Computed values

GeSb2S2Te2, free-standing 2D crystal, -0.8% biaxial strain in its plane by rVV10 (remark: doubtful) → electron affinity 5.52 eV
InS, free-standing 2D crystal by DFT (PBE) → electron affinity 4.66 eV
TiSnS4, free-standing 2D crystal by hybrid DFT (HSE06) → electron affinity 6.08 eV
SnZr2S6, free-standing 2D crystal by DFT (r2SCAN) → electron affinity 5.95 eV
SiSe2, free-standing 2D crystal by HSEsol → electron affinity 5.13 eV
CdBi2Te4, free-standing 2D crystal by hybrid DFT (HSE06) → electron affinity 4.35 eV
ordered MoSe0.5Te1.5, free-standing 2D crystal, +1% uniaxial strain in its plane, at right angles to a shortest lattice vector, other dimensions held by RPBE (remark: doubtful) → electron affinity 3.52 eV
HfZrTiSe6, free-standing 2D crystal by DFT (PBEsol) → electron affinity 5.34 eV
AsSbSTe2, free-standing 2D crystal, +1.5% biaxial strain in its plane by PBE+D3(BJ) (remark: doubtful: the k-points may have missed a band edge, or a crossing of bands) → electron affinity 5.19 eV
MoS2, sheet, +1.5% uniaxial strain along a shortest lattice vector by hybrid DFT (HSE06) → electron affinity 4.09 eV
BiSbTe3, sheet by DFT (PBEsol) → electron affinity 4.40 eV
In3Se2S, free-standing 2D crystal by HSE06@PBE → electron affinity 4.36 eV
TiCl3, free-standing 2D crystal by hybrid DFT (HSE06) → electron affinity 4.34 eV
ordered Sb2S0.5Se2.5, free-standing 2D crystal by HSE06@PBE → electron affinity 4.59 eV
ZnO, sheet by DFT (PBE) → electron affinity 3.57 eV
Sb2Te3, free-standing 2D crystal by r2SCAN+D3(BJ) → electron affinity 4.06 eV
SnGeS2Se2, free-standing 2D crystal by hybrid DFT (HSE06) (remark: doubtful) → electron affinity 5.57 eV
ZnCdP2S6, free-standing 2D crystal, +2% biaxial strain in its plane by DFT (PBEsol) → electron affinity 4.56 eV
SnSSe, free-standing 2D crystal, on the lattice of TiSSe by DFT (PBEsol) (remark: doubtful) → electron affinity 4.89 eV
MnBiSbSe4, free-standing 2D crystal by SCAN → electron affinity 4.72 eV
Sb2SSeTe, sheet by DFT (PBEsol) (remark: doubtful) → electron affinity 4.91 eV
Zn2PCl, free-standing 2D crystal by DFT (PBEsol) (remark: doubtful) → electron affinity 4.15 eV
SnGeBi4Se4Te4, free-standing 2D crystal by DFT (PBE) (remark: doubtful) → electron affinity 4.71 eV
WReS2Se2, free-standing 2D crystal by r2SCAN+D3(BJ)-ATM+SOC (remark: doubtful) → electron affinity 4.07 eV
WRe2S3Se3, free-standing 2D crystal, -1% biaxial strain in its plane by DFT (PBE) (remark: doubtful) → electron affinity 4.22 eV
GeS, free-standing 2D crystal by MS2 → electron affinity 3.40 eV
InI, free-standing 2D crystal by HSE06@PBE → electron affinity 2.56 eV
ordered SnS1.5Se0.5, free-standing 2D crystal by hybrid DFT (HSE06) → electron affinity 5.07 eV
MoSSe, sheet by hybrid DFT (HSE06) (remark: doubtful) → electron affinity 4.20 eV
WSSe, free-standing 2D crystal, +1.6% biaxial strain in its plane by DFT (PBEsol) (remark: doubtful) → electron affinity 3.75 eV
SnSe, free-standing 2D crystal by DFT (PBE) (remark: doubtful: the cell's symmetry or starting geometry may have kept it from a lower structure) → electron affinity 3.47 eV
Sb2S3, free-standing 2D crystal by DFT (PBEsol) → electron affinity 5.18 eV